Computed values

Compound  Case  Method  Remark  Result
amorphous Si3N4 with 4.3×10¹⁴ cm⁻² NH2 and 4.3×10¹⁴ cm⁻² NH  MoO2Br2 adsorbed, cell footprint 1.16 nm²  transition-state theory on r2SCAN+rVV10  not checked against measurements; one patch of a glass that a learned potential made; the slab has a lower form  activation energy of non-dissociative desorption at 250 °C (Arrhenius) 1.39 eV; log10(ν_des / s⁻¹) for desorption of the intact molecule at 250 °C 18.0; lg(k_des/s⁻¹), molecular desorption, T = 150 °C 1.4; lg(k_des/s⁻¹), molecular desorption, T = 250 °C 4.6; lg(k_des/s⁻¹), molecular desorption, T = 350 °C 6.8; lg(k_des/s⁻¹), molecular desorption, T = 450 °C 8.3
amorphous SiO2 film surface with an areal OH density of 4.1/nm²  HfI4 adsorbed on a full inhibitor layer of acetic acid (bound by AcOH + OH* → C2H3O2* + H2O; 3.4 per nm²), cell footprint 1.45 nm²  transition-state theory on rev-vdW-DF2//r2SCAN+rVV10  not checked against measurements; one patch of a glass that a learned potential made; the slab has a lower form; with estimated vibrations  activation energy of non-dissociative desorption at 250 °C (Arrhenius) 1.16 eV; lg(k_des/s⁻¹), molecular desorption, T = 150 °C 3.8; lg(k_des/s⁻¹), molecular desorption, T = 250 °C 6.5; lg(k_des/s⁻¹), molecular desorption, T = 350 °C 8.3